Simulation summary

Compound  Space group  Theory  Calculated Eg [eV]
La6InGa2  P-62m  vdW-DF3-opt1  0.00